Computed values

VSe2 [P-3m1]; PBE+D3(BJ); atomic volume 18.8 Å3/atom